yttrium niobate in P2/c, neutral Nb-site vacancy, 24 atoms per supercell; PBEsol; average outward displacement of the defect's nearest neighbors 0.243 angstrom; max. displacement of host atoms 0.658 angstrom
MgCdZn₂O₄ in Amm2, (010) facet, 3.9 Å thick film; r2SCAN; specific surface energy 2.84 J m-2